{"compound": "Hf8CN5", "space_group": "P1", "system": "P_N (site 4 of 5), substituted fraction x = 1/10", "method": "SevenNet-0 (machine-learned potential)", "energy of substitution [eV]": 2.22}
{"compound": "ordered Sr1.5Ca0.5SCl2", "space_group": "Pm", "method": "r2SCAN+D3(BJ)", "bulk elastic modulus [GPa]": 22}
{"compound": "ErAl3B4O12", "space_group": "R32", "method": "RS-DDH", "remark": "doubtful", "calculated largest Eg near the Fermi energy [eV]": 6.581, "calculated HOMO-LUMO energy gap ΔEHL [eV]": 6.581}
{"compound": "ScRu6P4", "space_group": "P-6m2", "system": "neutral v_P (9-fold site), 33-atom host supercell", "method": "DFT (PBEsol)", "DOS within ~0.4 eV of EF [states/eV per atom]": 0.673}
{"compound": "3R beta-CuCNS", "space_group": "R3m", "system": "Co_Cu, 25% Co-doped", "method": "SOGGA", "total spin magnetic moment of the cell [Bohr magnetons]": 2, "largest on-site spin moment [Bohr magnetons]": 1.498}
{"compound": "Mo2Ga2C", "space_group": "P63/mmc", "system": "As_Ga, substituted fraction x = 1/16", "method": "PET-OMat-S (machine-learned potential)", "energy of substitution [eV]": 0.09}
{"compound": "CaMnOS", "space_group": "Cmc21", "system": "(100)-oriented surface, 7.5 Å thick layer", "method": "DFT (PBEsol)", "remark": "not the ground state; doubtful: the cells may differ in a second way, such as a distortion that only some of them made, so their differences needn't come from the stated change", "EA [eV]": 3.03}
{"compound": "YTiCu6", "space_group": "Pmm2", "method": "DFT (PBEsol)", "enthalpy of formation [eV atom⁻¹]": -0.12}
{"compound": "LaPd2Ga", "space_group": "R-3m", "system": "(11-20)-oriented surface, 4.4 Å thick layer", "method": "HSE06 hybrid DFT", "remark": "doubtful: it includes the strain energy of another functional's geometry", "surface energy σ [J/m^2]": 1.08}
{"compound": "HfAgGe2", "space_group": "P4/nmm", "method": "HISS", "DOS within ~0.4 eV of EF [states/eV per atom]": 0.327}
{"compound": "Cu3SbTeS3", "space_group": "Cm", "method": "GAM", "remark": "doubtful: it includes the strain energy of another functional's geometry", "formation energy referenced to the I-42m phases of Cu3SbS4 and Cu3SbTe4 [meV atom⁻¹]": 39.82}
{"compound": "YSc4AlN6", "space_group": "Pmmm", "method": "sX-LDA", "calculated largest Eg near the Fermi energy [eV]": 0.941, "calculated HOMO-LUMO energy gap ΔEHL [eV]": 0.941}